DFT results

formula, symmetry, case, functional, remark, result, expt.
TaNb5Co7, "R3m, no. 160", -, PBEsol, -, energy of formation -0.2 eV/atom, -
NbPt3, -, "(100) film, about 9 Å thick, with Au for the outermost Pt", rMS-RPBEl, -, calculated band gap 0.0 eV, -
Ta3Zn2N, P4132, "(001) surface, 3.5 Å film", HSE06, "doubtful: the k-mesh, or the interpolation on it, may be too coarse", work function 3.8 eV, -
Y3RuAu2, "P4/mmm, no. 123", -, PET-OMat-S (machine-learned potential), -, volume 22 Å³/atom, -
SrMg2O3, "Immm, no. 71", "(010) face, 8.3 Å slab", HSE06, -, mean distance to the nearest neighbour 2.087 Å; distance between the film's outermost nuclei 6.350 Å; shortest distance between two atoms 1.963 Å, -
MoTlOI4, "C2, no. 5", "2D form, 2-layer stack", LDA, not the ground state, calculated band gap 0.0 eV, -
Ir3Si, "I4/mcm, no. 140", -, HSE06, -, density of states within about 0.4 eV of the Fermi level 0.388 states/eV per atom, -
V2O5, "C2/m, no. 12", "N_O (3-fold site), sublattice concentration 1/20", HSE06, -, calculated widest gap near the Fermi level 2.671 eV; calculated gap between filled and empty levels 2.671 eV; net spin moment of the cell 1 μB; largest spin moment on one atom 0.600 μB, undoped V2O5 (Pmmn): band gap 2.17 eV
Sn2GeS2Se4, "C2/m, no. 12", -, HSE06+D3(BJ), -, calculated widest gap near the Fermi level 0.912 eV; calculated gap between filled and empty levels 0.912 eV, -
Au2Zn3, "P-3m1, no. 164", "Pd_Au, sublattice concentration 1/18", HISS, -, density of states within about 0.4 eV of the Fermi level 0.302 states/eV per atom, -
Sc5Ga2Sn, Fmmm, "neutral Sc-on-Ga antisite, 32-atom cell", PBEsol, -, density of states within about 0.4 eV of the Fermi level 1.158 states/eV per atom, -
In2GaAs2Sb, "P-3m1, no. 164", "(10-10) face, 10.2 Å slab", PBEsol, -, work function 4.1 eV, -
ZrFeNiSi2, "I-4m2, no. 119", -, MACE-MPA-0 (machine-learned potential), without LO-TO splitting, top optical phonon 417 cm-1, -
BaSnNb2O8, "C2/m, no. 12", "(100) face, 4.5 Å slab", HSE06, -, calculated smallest direct gap 3.321 eV, -
Ti6C5O, "C2/m, no. 12", -, MACE-MPA-0 (machine-learned potential), -, volume 10 Å³/atom, -
MgSn3, "I4/mmm, no. 139", "Ga_Sn (site 2 of 2), sublattice concentration 1/24", r2SCAN, -, density of states within about 0.4 eV of the Fermi level 0.464 states/eV per atom, -